Simulation summary

Task: estimate the r2SCAN+U+rVV10 result for Mn<sub>3</sub>F<sub>8</sub> in Cc, No. 9.
Answer: magnetization 1.05 T

Q: What does r2SCAN+U give for SrMnAsO<sub>6</sub> in P312, No. 149?
A: The magnetization is 0.21 T and the degree of spin polarisation at the Fermi energy is 100 %.

Task: estimate the r2SCAN result for NiIr<sub>4</sub>ZnGa<sub>2</sub> in P4/mmm, No. 123.
Answer: magnetization 0.22 T and degree of spin polarisation at the Fermi energy -37 %

Q: What does r2SCAN+rVV10 give for C<sub>18</sub>H<sub>8</sub>CuF<sub>4</sub>N<sub>2</sub>O<sub>4</sub> in P-1, No. 2?
A: The magnetization is 0.031 T.

Task: estimate the r2SCAN result for CeCr4S8 in R-3m.
Answer: magnetization 0.27 T

Task: estimate the r2SCAN result for Ba<sub>4</sub>TiIr<sub>3</sub>O<sub>12</sub> in R-3m, No. 166.
Answer: magnetization 0.030 T and degree of spin polarisation at the Fermi energy -20 %

Q: What does r2SCAN give for BaNb<sub>2</sub>F<sub>11</sub> in Ibam, No. 72?
A: The magnetization is 0.049 T and the degree of spin polarisation at the Fermi energy is 100 %.

Task: estimate the r2SCAN+U result for KBaUCl6 in P-31c, No. 163.
Answer: magnetization 0.11 T

Task: estimate the r2SCAN result for Gd<sub>3</sub>Sb<sub>5</sub>O<sub>12</sub> in I-43m, No. 217.
Answer: magnetization 0.25 T

Task: estimate the r2SCAN result for Ra<sub>2</sub>Os<sub>7</sub>O<sub>18</sub> in P-1, No. 2.
Answer: magnetization 0.044 T and degree of spin polarisation at the Fermi energy -23 %

Q: What does r2SCAN give for Zr<sub>6</sub>Mn<sub>2</sub>Pt in Immm, No. 71?
A: The magnetization is 0.15 T and the degree of spin polarisation at the Fermi energy is -11 %.

Task: estimate the r2SCAN+U result for CuMn2O5 in Cc.
Answer: magnetization 0.76 T and degree of spin polarisation at the Fermi energy 100 %

Task: estimate the r2SCAN result for V<sub>6</sub>CoRh<sub>5</sub> in Immm, No. 71.
Answer: magnetization 0.063 T and degree of spin polarisation at the Fermi energy 10 %

Q: What does r2SCAN give for CoNi2 in Cm?
A: The magnetization is 1.22 T and the degree of spin polarisation at the Fermi energy is -75 %.

Task: estimate the r2SCAN+U+rVV10 result for KBiCrCl6 in C2/c.
Answer: magnetization 0.18 T

Task: estimate the r2SCAN result for Rh3B in Imm2.
Answer: magnetization 0.20 T and degree of spin polarisation at the Fermi energy 2 %